First-principles data

one-shot HSE06 on r2SCAN+rVV10 orbitals and geometries run on unsupported (001) nanosheet comprising 6 cationic layers of m-ZrO2 (P21/c), 2×1 in-plane supercell, bare slab, 1 Ba replacing Zr plus 1 O vacancy in a 54 Å² cell, dopants in the topmost cation layer (remark: not checked against measurements) finished: solution energy per Ba from rock-salt (B1) BaO, precipitating monoclinic ZrO2 = -1.401 eV per Ba